First-principles data

H-covered Si(001)-2×1, strained by −3.0% in its plane, neutral As atom on Si's site, 2.22 nm² cell / r²SCAN+rVV10 / bond-averaged d(As–host) for As in the surface atomic layer 2.40 Å / avg. As-host bond length (As in atomic layer 2) 2.38 Å / mean length of the As atom's bonds to the host (in the third atomic layer (between the dimer rows)) 2.41 Å / mean length of the As atom's bonds to the host (in the third atomic layer (under a dimer row)) 2.38 Å / mean length of the As atom's bonds to the host (in the fourth atomic layer (between the dimer rows)) 2.41 Å / mean length of the As atom's bonds to the host (in the fourth atomic layer (under a dimer row)) 2.37 Å
clean germanium (001) surface with a 2×1 reconstruction, neutral As atom on Ge's site, A = 1.28 nm² per surface cell / r²SCAN+rVV10 / average As–host bond length for As in the sixth atomic layer 2.50 Å / mean length of the As atom's bonds to the host (in the ninth atomic layer) 2.50 Å